Crystal, Space group, Functional, Result
Ni17Sr2, "R-3m, no. 166", DFT (r2SCAN), plasma frequency 3.40 eV; root-mean-square Fermi velocity 2.45 ×10⁵ m/s; resistivity–mean free path product (ρλ) 13.8 ×10⁻¹⁶ Ω m²; smallest intraband plasma frequency 3.28 eV; highest plasma frequency ωp in any direction 3.64 eV; electrical resistivity times electron mean free path (ρ·λ) for transport along the best axis 11.4 ×10⁻¹⁶ Ω m²
Co8GaZr3, "P3m1, no. 156", DFT (r2SCAN), average Zr Bader charge 1.47 e; average Co Bader charge -0.54 e; average Ga Bader charge -0.11 e